Computed values

CaLaN in P4/nmm; DFT-PBEsol; average volume per atom 26.0 A^3/atom